Simulation summary

[RPBE//rev-vdW-DF2] CH3CNHCH3* → CH3CNHCH2* + H* on Ni/Si-terminated NiSi(111): barrier height from the adsorbed reactant to the transition state = 1.72 eV
[LC-ωPBE-D3(BJ)/SMD//B3LYP-D4] aqueous cleavage of the Si-O bond of SiH3-OSiH3 (a cluster model of hydrogen silsesquioxane) by water (helped by H3PO4), explicit solvation by 3 further H2O, 1 mol dm⁻³ etchant, associative mechanism as an alternative to the lowest route found (remark: this method missed its lab check): Gibbs free energy of activation ΔG‡ at 25 °C for the greatest climb from the reactants or any previously reached minimum = 74.2 kJ/mol
[DFT-HSE06] monoclinic hafnium dioxide, molybdenum at an interstitial site (Mo_i), charge +3, spin 1/2, about C1 symmetry, nucleus: O with 1 Mo at 2.09 Å, 3 Hf at 2.10 to 2.28 Å and 1 O at 2.40 Å, 2.09 Å from the atom with the most spin: N_p↑ − N_p↓ in the atom's PAW sphere = 0.013 electrons
[PBE0-D3(BJ)//ωB97X-D3(BJ)] gas-phase dissociative ionization e⁻ + n-C3F7OCH3 → CF3CF2CF2OCH2⁺ + H + 2 e⁻, parent molecule: heptafluoropropyl methyl ether: reaction threshold energy from thermochemistry at 0 K = 12.23 eV
[DD-RSH-CAM] α-quartz silicon(IV) oxide, carbon substituting for oxygen (C_O) (remark: this charge state isn't settled): d_min(C–O), q = +4 = 1.09 Å, Δr(C) from the lattice site, q = +4 = 0.83 Å, d_min(C–O), q = +2 = 1.25 Å, Δr(C) from the lattice site, q = +2 = 0.60 Å, d_min(C–Si), q = 0 = 1.79 Å, Δr(C) from the lattice site, q = 0 = 0.11 Å
[LAK] interstitial Cl in a stack of amorphous SiO2 between Ru(0001) electrodes with 1.1 more O per nm², 1.9 Å from the electrode's outer plane at interface 1, 10.5×10¹³ per cm² (remark: one site in one model; only its sign was checked against measurements): shift in electron barrier height (positive if the EWF increases) = -0.02 eV
[r2SCAN+rVV10] free-standing (110) slab of polar orthorhombic (Pca21) ZrO2 with 8 cation layers, polar axis ∥ c, double-sided HCl adsorption at 3 per 37 Å² per face (remark: not checked against measurements): normalised mid-film polar displacement δ/δ_bulk along the bulk displacement direction = 89 %, magnitude of the in-plane relative cation–anion displacement in the middle of the slab = 0.256 Å, magnitude of the out-of-plane cation–anion polar displacement at the film center = 0.000 Å
[scalar-relativistic r2SCAN] an isolated pair of neutral Ca and Ru atoms, lowest electronic state found, the interaction energy over the bare nuclei's repulsion (remark: not checked against measurements): ratio of the interatomic potential to the unscreened nuclear Coulomb repulsion at 0.6 Å = 0.0418, ratio of the interatomic potential to the unscreened nuclear Coulomb repulsion at 0.7 Å = 0.0289, ratio of the interatomic potential to the unscreened nuclear Coulomb repulsion at 0.8 Å = 0.0191, ratio of the interatomic potential to the unscreened nuclear Coulomb repulsion at 0.9 Å = 0.0127, ratio of the interatomic potential to the unscreened nuclear Coulomb repulsion at 1 Å = 0.00848, ratio of the interatomic potential to the unscreened nuclear Coulomb repulsion at 1.1 Å = 0.00570
[transition-state theory on optB88-vdW//r2SCAN+rVV10] TiN(100) (clean surface), bis(cyclopentadienyl)ruthenium adsorbed on a full inhibitor layer of acetylacetone (enol) (bound by Hacac → C5H7O2* + ½ H2; 3.4 per nm²), less one molecule per cell,, surface cell area 1.78 nm² (remark: not checked against measurements; with estimated vibrations): Arrhenius E_des for intact molecular desorption at 250 °C = 0.57 eV, log10 of the rate coefficient for molecular desorption in s⁻¹ at 150 °C = 9.5, log10 of the rate coefficient for molecular desorption in s⁻¹ at 250 °C = 10.8, log10 of the rate coefficient for molecular desorption in s⁻¹ at 350 °C = 11.7
[DFT-PBEsol] (0001)-oriented β-Si3N4 with 6.0 NH2 and 6.0 NH surface species per nm², band of the N-H stretch of hydrogen-bonded NH bonded to two Si (mixed with the N-H stretch of weakly hydrogen-bonded NH bonded to two Si; one mode per cell) at the reacting site after the step Mo(CO)6 → Mo(CO)5* + CO, 1.5 nm² surface cell (remark: the product may have lower forms): avg. bond length (stretching bonds) = 1.033 Å
[PBE0-D3(BJ)/SMD//B3LYP-D4] aqueous-phase reaction between HF and Si(OH)3(NHSiH3) forming SiH3(NH2) and SiF(OH)3, non-ionized species at 1 mol·L⁻¹ in pure water, solvent not modeled explicitly (remark: checked against only a few measurements; the continuum hydrates HF too weakly): ΔG at 25 °C = -68.0 kJ/mol
[DFT-r2SCAN] In-Zn-O in the amorphous phase (In:Zn at. ratio 5:1), O atom (bonded to 4 In; 3.45 Å from the defect) at an O vacancy holding two H (charge +2; as one H on metal and a hydroxyl; the missing O was bonded to 3 In; nearest metals In at 2.1 Å, In at 2.1 Å, In at 2.3 Å, In at 3.4 Å and In at 3.6 Å) (remark: not checked against measurements; a learned potential made the glass; includes a lasting rearrangement of the glass; without the cell's charged background, about 0.2 eV higher per unit of positive charge; with the core hole its sign may differ): O 1s binding energy shift without final-state effects, relative to the O average in the defect-free film = 0.43 eV, defect-induced initial-state shift in the O 1s binding energy of the same atom = 0.15 eV
[PBE0-D3(BJ)//ωB97X-D3(BJ)] gas-phase DEA reaction e⁻ + ScF → Sc + F⁻ (remark: not checked against measurements): reaction threshold energy from thermochemistry at 0 K = 2.93 eV
[DFT-r2SCAN] ordered Sc0.125Al0.875N in Cm, no. 8, lanthanum substituting for scandium (La_Sc), chemically ordered alloy: unpaired electron number in the q = +1 state = 1, unpaired electron number in the q = 0 state = 0.0
[ωB97M-V/C-PCM//B3LYP-D4 with no outer waters] the aqueous equilibrium [Ga(H2O)6]³⁺ + C3H6NO3⁻ ⇌ [Ga(C3H6NO3)(H2O)4]²⁺ + 2 H2O, ligand, in any protonation state: L-serinate (remark: the same calculation in ωB97M-V/SMD missed its lab check): log K for binding at 25 °C = 30.8
[rev-vdW-DF2] SiH3 on Si-precovered Mo(110) (10.7 Si/nm²), supercell area of 1.12 nm² (remark: this method missed its lab check on clean surfaces): formation energy w.r.t. SiH4(g) + H2(g) = -0.79 eV, E_ads − E_ads(clean surface), positive if weaker = 1.33 eV
[rev-vdW-DF2 on r2SCAN+rVV10 geometries] p-OSG (SiCOH) with 2 CH3 per 3 Si (cell composition Si27C18O45H54), reaction Si-O + HF → Si-F + H-O of one molecule with one Si-O bond, at the bond with the lowest TS energy found (remark: barely checked against measurements; the glass is a bond-switching model; probably about 0.2 eV too low, to judge by coupled cluster on molecules): ΔE‡ relative to the molecule's lowest minimum beside the bond = 1.03 eV
[ωB97M-V//r2SCAN+rVV10] SiHCl3 adsorbed on bare bixbyite Y2O3(111), coverage 0.52 per nm², intact (remark: not checked against measurements; at best metastable, as a reacted form is lower in r2SCAN+rVV10): binding energy to the surface (negative if bound) = -1.83 eV
[LAK] La replacing Al in the TiN(001) / a-Al2O3 / TiN(001) stack with 5.2 O atoms per nm² in excess, within the amorphous Al2O3 layer, d = 8.9 Å from the electrode's outermost plane, interface 2, 4 O neighbours, 8.6×10¹³ cm^-2 (remark: one site in one model; includes another atom's leaving its site; includes a wider rearrangement of the stack; not checked against measurements): formation energy at the electrode's Fermi level (against double hcp La and fcc Al) = -0.59 eV
[r2SCAN + a Boltzmann size-effect model] delta-Ni5Ga3, (011)-oriented top face, current lying in the (011) plane and normal to [100], single-crystalline, specularity p = 0, a axis shorter than b (remark: not checked against measurements; its bulk resistivity comes from a calculation that missed its lab check): film resistivity ρ at t = 5 nm, T = 295 K = 30.1 uOhm cm, film resistivity ρ at t = 10 nm, T = 295 K = 23.2 uOhm cm, film resistivity ρ at t = 20 nm, T = 295 K = 19.4 uOhm cm
[RPBE//r2SCAN+rVV10] 4H-SiC(0001), with one H on each top Si atom, after adsorbing 6.1 HF per nm², removal of one surface atom as CF4(g), 0.98 nm² supercell (remark: not checked against measurements; a rebuilt layer, which a real surface needn't reach; an upper bound; on the hexagonally stacked one of this polytype's two terraces): removal energy at the easiest site found, with any ligands taken from the surface = 8.87 eV
[r2SCAN+rVV10] a free-standing (0001) film of 7 cation layers cut from wurtzite (P63mc) GaN, bare (remark: not checked against measurements): cation layer 7 effective coordination number (layers numbered from the +P face) = 3.7
[r2SCAN-D4/SMD//B3LYP-D4] Si–Br bond scission by OH⁻(aq) in the SiH2(SiH3)–Br cluster representing a halogen-etched Si surface, 1 M etchant, +3 explicit H2O, direct reaction, no adduct formed (remark: this method missed its lab check; no saddle was found, so a constrained structure stands in for it): free-energy barrier from the separated reactants for Si–O bond formation and Si–Br bond cleavage with hydrogen transfer at 25 °C = 30.5 kJ/mol
[DFT-HSE06] cubic diamond (carbon), interstitial carbon (C_i), ground-state configuration in each charge state (remark: the spin is unsure): Fermi level above E_V at which the stable charge state changes between 0 and -1, for a hydrostatic volume change of -1.5% = 4.210 eV, Fermi level above E_V at which the stable charge state changes between 0 and -1, for a hydrostatic volume change of +1.5% = 4.192 eV, defect level (0/-1) above E_v with -2% biaxial strain in the (001) plane, in the energetically preferred orientation = 3.962 eV, defect level (0/-1) above E_v with +2% biaxial strain in the (001) plane, in the energetically preferred orientation = 3.750 eV, (0/-1) charge transition level above the VBM at -1% strain under uniaxial stress along [110], most favorable defect orientation = 4.124 eV, (0/-1) charge transition level above the VBM at +1% strain under uniaxial stress along [110], most favorable defect orientation = 4.079 eV